DFT results

Formula, Symmetry, System, Functional, Remark, ⁶⁹Ga quadrupole coupling constant [MHz], ∫(ρ↑ − ρ↓) dV over the atom's Voronoi cell [electrons]
alpha-GaN, -, "As–Fe complex (AsN–FeGa), charge -1, spin 2, about C1 symmetry, nucleus: Ga with 4 N at 1.90 to 1.96 Å, 3.23 Å from the atom with the most spin", PBEsol on HSE06 geometries, -, -11.9, 0.011
beta-Ga2O3, C2/m, "C on O's site next to S on O's site, charge +1, spin 1/2, on the O site with 3 Ga at a mean 1.91 Å and the O site with 3 Ga at a mean 1.91 Å, about C1 symmetry, nucleus: Ga with 3 O at 1.82 to 1.88 Å and 1 C at 1.94 Å, 1.94 Å from the atom with the most spin", r²SCAN on HSE06 geometries, this charge is never the stable one, -30.6, 0.007